DFT results

compound	system	theory	remark	relaxation energy (charge 0, from the geometry of charge -1) [eV]	Huang Rhys factor (charge 0, from the geometry of charge -1)	effective phonon energy (charge 0, along the 0/-1 configuration coordinate) [meV]	relaxation energy (charge -1, from the geometry of charge 0) [eV]	Huang Rhys factor (charge -1, from the geometry of charge 0)	effective phonon energy (charge -1, along the 0/-1 configuration coordinate) [meV]
4H-SiC	Cr at the Si position, at the k site of Si, total magnetic moment 2 μ_B for q = 0 and 3 μ_B for q = -1	DFT-r2SCAN	such values missed their lab check	0.34	4.4	68	0.33	4.3	67